We ran r2SCAN+rVV10 shifted to the HSE06 gap on BiK2Rb (Fm-3m, #225) and found that its direct absorption at 589 nm is 11 per μm and its efficiency of an ideal solar cell 0.5 μm thick by direct absorption is 25.8 %.

When LaPdF6 (Fm-3m) is calculated with r2SCAN shifted to the HSE06 gap, the direct absorption at 589 nm is 0.00 per μm and the efficiency of an ideal solar cell 0.5 μm thick by direct absorption is 10.5 %.

We ran r2SCAN shifted to the HSE06 gap with spin–orbit coupling on ordered Mg0.75Zn0.25Po (P-43m, #215) and found that its direct absorption at 589 nm is 8.4 per μm and its efficiency of an ideal solar cell 0.5 μm thick by direct absorption is 22.4 %.

When Cl6MoRb2 (R-3m, #166) is calculated with r2SCAN+U+rVV10 shifted to the HSE06 gap, the direct absorption at 589 nm is 0.0075 per μm and the efficiency of an ideal solar cell 0.5 μm thick by direct absorption is 16.2 %.

When BrK6O5Sb (F-43m, #216) is calculated with r2SCAN+rVV10 shifted to the HSE06 gap, the direct absorption at 589 nm is 0.00 per μm and the efficiency of an ideal solar cell 0.5 μm thick by direct absorption is 9.7 %.

We ran r2SCAN+rVV10 shifted to the HSE06 gap on Fr2TlSbI6 (Fm-3m) and found that its direct absorption at 589 nm is 24 per μm and its efficiency of an ideal solar cell 0.5 μm thick by direct absorption is 29.6 %.

We ran r2SCAN+rVV10 shifted to the HSE06 gap on Br6EuNaRb2 (Fm-3m, #225) and found that its direct absorption at 589 nm is 7.4 per μm and its efficiency of an ideal solar cell 0.5 μm thick by direct absorption is 27.5 %.

We ran r2SCAN+rVV10 shifted to the HSE06 gap on CsCl-type TlBr (Pm-3m) and found that its direct absorption at 589 nm is 0.00 per μm and its efficiency of an ideal solar cell 0.5 μm thick by direct absorption is 12.1 %.